Pb3Hg3SeTe5 [Cm]
functional: PET-OMAD-S (machine-learned potential)
E_form: -0.17 eV per atom

niobium gallium carbide(11-20) slab [R-3m], 9.4 Å film
functional: mBEEF
WF: 3.63 eV

YSc4N5(100) slab [C2/m], 13.9 Å film
functional: r2SCAN
γ_surf: 3.14 J m-2

scheelite-type SrMoO4 [I41/a], Mg substituting for Mo, 1 in 4
functional: CAM-B3LYP
remark: doubtful
calculated widest band gap in the vicinity of the Fermi level: 6.248 eV

NbFeIr2 [P4/mmm], neutral Fe_Ir center, 32-atom cell
functional: TM
density of states N(E) averaged over approximately E_F ± 0.4 eV: 0.748 states/eV per atom
near-E_F spin polarization: -19.13 %
total spin magnetic moment of the cell: 16.18 μ_B
max. atomic spin moment m_s: 2.261 μ_B

Pb2SnSSe2(11-20) slab [P-3m1], 6.3 Å film
functional: HSE06
WF: 4.04 eV

NaAgBaFeV2O8 [P3m1]
functional: MACE-MPA-0 (machine-learned potential)
remark: doubtful: the cell and its end members may not have kept one structure
ΔE_mix vs. P-3m1 Na2BaFeV2O8 and P-3m1 Ag2BaFeV2O8: 1.689 meV per atom

red copper oxide(110) slab [Cmcm], 13.1 Å film
functional: PBEsol
electron affinity (EA): 5.04 eV
experiment: Cu2O (cuprite, Pn-3m): electron affinity = 3.1 eV (300 K, approximate)

Ba2LaRuO6 [P-1], Y_Ba center, 1 in 6
functional: r²SCAN+rVV10
remark: not the ground state; doubtful: differences from other cells or methods may come from unequal k-meshes, smearings or other settings
max. atomic spin moment m_s: 1.711 μ_B

O2I [P21/c], neutral O vacancy (site 3 of 4), 24-atom cell
functional: DSH
calculated widest band gap in the vicinity of the Fermi level: 3.257 eV
calculated electronic gap between occupied and empty levels: 3.257 eV

RbCuC2 [P4/mmm], (110) surface, 6.3 Å film
functional: HSE06
γ_surf: 0.14 J m-2

InMn2GaO6 [R3]
functional: PBEsol
max. atomic spin moment m_s: 3.822 μ_B

MgTiPdIn [P4mm], neutral V_In center, 32-atom cell
functional: r2SCAN
density of states N(E) averaged over approximately E_F ± 0.4 eV: 0.778 states/eV per atom

CsCl-type RhZn(110) slab, 6.3 Å film
functional: HSE06
WF: 4.83 eV

Cd2ZnTe3 [Cc]
functional: r2SCAN
average volume per atom: 32.8 Å³/atom

ZrCoGe [Cmc21]
functional: r2SCAN
a: 4.074 Å
lattice parameter b: 7.058 Å
c lattice constant: 6.544 Å
ρ: 7.865 g cm⁻³
⟨d_NN⟩: 2.489 Å
average distance from Zr to its 14 nearest neighbors: 2.935 Å

CoPd3Se6 [R-3]
functional: OFR2
E_form: -0.33 eV per atom

In5AlSb6 [P-4m2], neutral Sb_In center (site 2 of 3), 24-atom cell
functional: HSE06
calculated electronic gap between occupied and empty levels: 0.060 eV

TiMnSb(001) slab [Pnma], 11.7 Å film
functional: r2SCAN
remark: doubtful
density of states N(E) averaged over approximately E_F ± 0.2 eV: 0.524 states/eV per atom
near-E_F spin polarization: -70.78 %
max. atomic spin moment m_s: 4.331 μ_B

Sc3Se2S [Immm]
functional: HSE06
remark: doubtful: it includes the strain energy of another functional's geometry
E_form: -1.85 eV per atom

Cu2HgSiSeTe3 [Cm]
functional: r2SCAN
calculated energy gap: 0.15 eV

Ru2NiCu(110) slab [P4/mmm], 5.4 Å film
functional: r2SCAN
γ_surf: 2.63 J m-2

RbK2Cl3(010) slab [Immm], 12.7 Å film
functional: TPSS
electron affinity (EA): 0.91 eV

Rh3Bi2S2 [R-3m], neutral V_Rh center, 28-atom cell, from the pure elements
functional: HSE06
remark: doubtful: it includes the strain energy of another functional's geometry
formation enthalpy: 0.48 eV

SnSi3C(010) slab [Imm2], 3.8 Å film
functional: HSE06
remark: doubtful: it includes the strain energy of another functional's geometry
γ_surf: 1.11 J m-2

LaAl2C2 [P-3m1]
functional: MACE-MPA-0 (machine-learned potential)
E_form: -0.32 eV per atom

YAlSn2 [P4/mmm], neutral Y_Al center, 32-atom cell, from the pure elements
functional: r2SCAN
remark: doubtful
formation enthalpy: -1.11 eV

ordered Ga0.75Al0.25As0.5Sb0.5 [P1], Sn_Ga center (site 2 of 3), 1 in 12
functional: HSE06
remark: doubtful: it includes the strain energy of another functional's geometry
substitution energy: 1.21 eV

RuBiAs [P21/c], (001) surface, 9.0 Å film
functional: vdW-DF2
remark: doubtful: it includes the strain energy of another functional's geometry
γ_surf: 0.75 J m-2

RuNiCu2 [R3m]
functional: r2SCAN
second-order elastic constant C33: 347.5 GPa
second-order elastic constant C44: 73.87 GPa
ν_H: 0.323
longitudinal sound velocity v_l (polycrystalline): 5.665 km/s
isotropic aggregate V_S: 2.896 km/s
Debye temperature from elastic constants: 422.9 K

Ag12Zn3Al [P4/mmm], neutral V_Zn center (site 1 of 2), 32-atom cell
functional: r2SCAN
mean radial displacement of the defect's first coordination shell (positive outward): -0.020 Å
largest displacement magnitude among host-lattice atoms: 0.061 Å

SrPdAuSi2(100) slab [I-4m2], 8.7 Å film
functional: r²SCAN+rVV10
density of states N(E) averaged over approximately E_F ± 0.2 eV: 0.545 states/eV per atom